Simulation summary

The (010) facet of Li3Sr2NbN4 in Pnnm (terminated by a half-occupied layer of N, with a half-occupied layer of Sr, a half-occupied layer of N and Li2Nb beneath, from the bulk band edges) was studied in HSE06, where its IP equals 4.67 eV. A random mixed crystal of Co0.254Rh0.746 in Fm-3m was studied in r²SCAN, where its average magnitude of the local Rh spin moment (atomic spheres) equals 0.38 μ_B and its average magnitude of the local Co spin moment (atomic spheres) equals 2.21 μ_B. Within r²SCAN+U, the (113) facet of BiMnVO5 in P-1 (terminated by Bi0.5O (out of BiMnVO5), with a half-occupied layer of BiMnVO5, Bi0.5MnVO4 (out of BiMnVO5) and BiMnVO5 beneath) is found to have a surface energy of 0.72 J/m2. A random mixed crystal of Nb3Te0.5Pt0.5 in Pm-3n was studied in r²SCAN, where its average niobium–tellurium nearest-neighbour (NN) separation equals 2.93 Å and its average niobium–platinum nearest-neighbour (NN) separation equals 2.91 Å. Within r²SCAN+rVV10 with HSE06 band edges, Li at an interstitial site in trigonal SbI3 (μi fixed by the host's decomposition phases) (remark: further charges may be stable) is found to have a formation energy ΔEf with the Fermi level at the center of the bandgap of 0.22 eV. Within r²SCAN with HSE06 band edges, substitutional Be on the B site in NaBS2O8 in P2/c (in the growth regime where the defect forms most readily) (remark: further charges may be stable) is found to have a formation energy ΔEf with the Fermi level at the center of the bandgap of -0.67 eV. Mg6GeO8 in Fm-3m was studied in r²SCAN with HSE06 band edges, where its p-type pinning level above the valence band edge equals 2.11 eV and its n-type doping limit (E_CBM − EF) equals 1.26 eV. A Zn monovacancy in Mg2ZnO3 in P-3m1 was studied in r²SCAN with HSE06 band edges, where its ZPL position for electron capture by a center of charge -1 equals 3.84 eV, its relaxation energy for electron capture in charge state -1 equals 1.06 eV, its average phonon energy ⟨ħω⟩ for electron trapping at a defect of charge -1 equals 61 meV, its Huang–Rhys factor (lower bound) for electron capture in the -1 charge state equals 17.2, its classical barrier for nonradiative electron capture in the -1 charge state equals 1.83 eV and its emission maximum assuming radiative electron capture by a center of charge -1 equals 2.78 eV. Within r²SCAN, a random mixed crystal of Ca3.5Sr0.5IrO6 in R-3c is found to have an average magnitude of the local Ir spin moment (atomic spheres) of 0.46 μ_B and an average magnitude of the local O spin moment (atomic spheres) of 0.06 μ_B. Substitutional Si on the Sb site in double perovskite Sr2SmSbO6 was studied in HSE06 (remark: 4f levels left out), where its charge-state transition level (0/-1) referenced to the VBM equals 1.34 eV and its charge-state transition level (0/-1) under the CBM equals 4.29 eV. Substitutional C on the Te site in rhombohedral GeTe was studied in HSE06 (remark: further charges may be stable), where its charge-state transition level (0/-1) referenced to the VBM equals 0.00 eV, its charge-state transition level (0/-1) under the CBM equals 0.73 eV, its charge-state transition level (-1/-2) referenced to the VBM equals 0.00 eV and its charge-state transition level (-1/-2) under the CBM equals 0.73 eV. Within HSE06, the (001) facet of SmBr3 in Cmcm (Br-terminated, with SmBr beneath, from the bulk band edges) (remark: 4f levels left out) is found to have an IP of 7.75 eV.